Calculated properties

Within DFT (LDA), the (100) surface of NaHgPS4 (I-4) (15.9 Å film) (remark: doubtful: the cells may differ in a second way, such as a distortion that only some of them made, so their differences needn't come from the stated change) is found to have a computed lowest direct band-gap energy E_dir of 2.275 eV. Within hybrid DFT (HSE06), the point defect Au_Cu (site 2 of 2) in intermetallic Cu3Al (Pmmn) (1/24 substitution) is found to have a substitutional energy of -0.19 eV. Sc2TeSe (P6_3/mmc) was studied in OFR2, where its DOS near E_F (about ±0.4 eV) equals 0.484 states/eV per atom. Within SevenNet-0 (machine-learned potential), the (10-10) face of intermetallic CaNi2 (P6_3/mmc) (t_film = 8.6 Å) is found to have a γ_surf of 0.83 J/m^2.